DFT results

According to HSE, an osmium-on-aluminum substitution in alpha-aluminum oxide [R-3c] (charge +1, spin 1, about C1 symmetry, nucleus: O with 3 Al at 1.85 to 2.00 Å and 1 Os at 1.98 Å, 1.98 Å from the atom with the most spin) (remark: not fully relaxed) has a ¹⁷O isotropic hyperfine coupling constant of -2.42 MHz, an anisotropic ¹⁷O hyperfine coupling constant b (A∥ = a + 2b) of -5.71 MHz, a ¹⁷O quadrupole coupling constant of -3.72 MHz, an EFG asymmetry (Vxx − Vyy)/Vzz of 0.33, a net spin within the atom's Voronoi cell of 0.072 electrons and a s-orbital spin population in the atom's PAW sphere of 0.001 electrons.
At the r2SCAN-D4/SMD//B3LYP-D4 level, Ge–Ge bond scission in the Ge model cluster Ge(OH)F2–GeH3 by F⁻(aq) (3 additional explicit water molecules, 1 M etchant, associative mechanism) (remark: this method missed its lab check) shows a Gibbs free energy of the product complex relative to the separated reactants at 25 °C of -12.9 kJ mol⁻¹.
At the r2SCAN on r2SCAN+rVV10 geometries level, a surface Zr atom (bonded to 6 O, and to N of the adsorbate; 1.5 Å below the adsorbate-free surface's top heavy atom) beside intact adsorbed NEt3 on hydroxylated m-ZrO2(-111) slab with 4.5 bridge-bonded OH per nm² of surface (adsorbed at an areal density of 0.75/nm²) shows a Zr Bader charge (ground state) of 2.64 e and a net Bader charge of the core-ionized zirconium atom, core-hole charge included of 2.67 e.
At the rev-vdW-DF2//r2SCAN+rVV10 level, the reaction O-Zr(C5H5)(NMe2)2* + H2O → O-Zr(C5H5)(NMe2)(OH)* + HNMe2 (co-reactant's ligand exchange; following O-H* + ZrCp(NMe2)3 → O-Zr(C5H5)(NMe2)2* + HNMe2; the grafted Zr is bonded to two O of the surface) on hydroxylated monoclinic HfO2(-111), with 2.3 terminal OH and 2.3 bridging OH per nm² (1.31 nm² cell) (remark: not checked against measurements; includes a rearrangement after desorption) shows an energy required to desorb the gaseous product of -1.05 eV.
At the optB88-vdW//rev-vdW-DF2 level, O3 on Ru(10-15) with 1.2 dmpd nm⁻² preadsorbed (1.69 nm² cell, dmpd: 2,4-dimethylpentadienyl) (remark: the same calculation in rev-vdW-DF2 missed its lab check on clean surfaces; an adsorbed state may be short-lived; it may split as it lands) shows a surface binding energy of the adsorbate, Eb (negative if bound) of -4.26 eV.
According to PBEsol on rescaled r2SCAN geometries, B trapped at a vacancy of Si in TaSi2 [P6222] (remark: not checked against measurements) has a log₁₀(N_vac/N_host) for a trapped B fraction of 0.5 at T = 100 °C of -33.3, a log₁₀(N_vac/N_host) for a trapped B fraction of 0.5 at T = 400 °C of -19.0 and a log₁₀(N_vac/N_host) for a trapped B fraction of 0.5 at T = 800 °C of -12.5.
At the HSE06 on r2SCAN+rVV10 geometries level, N-doped monoclinic ZrO2 (P21/c) with N on 3.12% of anion sites and charge-compensating vacancies on 1.56% of O sites (lattice-matched to the (111) plane of the polar phase at +2% biaxial strain, in its own lowest-energy orientation, Zr32O61N2 supercell) (remark: not checked against measurements) shows a film energy relative to the polar orthorhombic phase (Pca2_1) film of -19.0 meV per formula unit.
At the PBEsol ΔSCF on r2SCAN+rVV10 geometries level, a Cl atom (in Cl2MoO2; bonded to Mo; one of 2 alike) of reacted MoO2Cl2 (split into Cl2MoO (on O) and O (on Si)) on OH-terminated Si(111) (one OH per surface Si atom) (adsorbed at an areal density of 0.87/nm²) (remark: its lab check passed, but had no case like this; an idealized termination; other products may be lower) shows a Cl 2p3/2 binding energy (referenced to the vacuum level of the adsorbate-free surface, calibrated to one measured line) of 202.37 eV.
At the DD-RSH-CAM level, a platinum-on-hafnium substitution in ordered Hf0.5Zr0.5O2 [P21] (ordered alloy) shows an emission FWHM at room temperature for hole capture in charge state -1 of 0.78 eV.
At the rev-vdW-DF2 level, the Ir(C2H4)2(acac) adsorbate on Ir(111) in the presence of 6.2 pre-adsorbed CH3 per nm² (1.61 nm² cell, acac: acetylacetonate) shows a net atoms-in-molecules (AIM) charge of the adsorbate of 0.09 e, a work function shift upon adsorption of -0.28 eV and a top harmonic vibrational frequency of the adsorbed species of 3107 cm-1.
At the RPBE//r2SCAN+rVV10 level, restructured low-cristobalite SiO2(101) carrying NH2, after uptake of 0.6 HCl nm⁻² (surface unit cell of 1.63 nm²) (remark: the surface is metastable, as it has a lower form) shows a surface-modification-induced change in vacuum level relative to the electrostatic potential at the slab center of 1.00 eV.
At the HSE level, a chromium-on-gallium substitution in hexagonal gallium(III) nitride (charge -1, spin 2, about C3v symmetry, nucleus: Cr with 4 N at 2.02 to 2.10 Å, part of the defect and with the most spin) (remark: transition-metal guests' couplings missed their lab check; the orbital term is left out, and may be large) shows a smallest-magnitude principal HFCC Aii(⁵³Cr) of 15.5 MHz, a middle ⁵³Cr hyperfine tensor eigenvalue (ordered by absolute value) of 15.5 MHz, a ⁵³Cr principal hyperfine coupling constant (largest in magnitude) of 35.5 MHz and a core-polarization contribution to the ⁵³Cr isotropic hyperfine constant of 49.0 MHz.
According to optB88-vdW//rev-vdW-DF2, the dissociation of adsorbed Si2H6 into adsorbed SiH3SiH2 and H on F-precovered Mo(110) (7.1 F atoms per nm²) (1.12 nm² surface supercell) (remark: the same calculation in rev-vdW-DF2 missed its lab check on clean surfaces' barriers; the layer rearranges into a higher form than its reference, and a lower one may exist; an adsorbate has partly split; an adsorbed state may be short-lived; it may split as it lands) has an Ea from the adsorbed reactant of 0.18 eV.
According to r2SCAN+rVV10, HBr on amorphous Ta2O5 with 4.7 OH/nm² (coverage 0.79 per nm², reacted: split into Br (on Ta) and H (on O), 1 Br-H bond opened) (remark: not checked against measurements; one small patch, and a learned potential made the glass; the surface is metastable, as it has a lower form; other products may be lower) has an energy of reactive adsorption from the gas phase, negative for exothermic adsorption of -1.45 eV.
According to ωB97X-D3(BJ), the transition state for the gas-phase ligand-exchange reaction BBr3 + SiCl(CH3)3 → BBr2Cl + SiBr(CH3)3 (reaction path with 2S+1 = 1) has a modulus of the imaginary frequency ω‡ of 166 cm-1 and a net charge of the first reactant fragment from Hirshfeld population analysis of -0.25 e.
According to r²SCAN, Ti2AlC (titanium aluminum carbide) [P63/mmc] (MAX phase, shear on the (0001) plane in the [1-100] direction, all other stress components relaxed) has a lowest phonon frequency at 10.5% shear strain (small-supercell wavevectors, translational modes excluded, negative if imaginary) of 0.81 THz.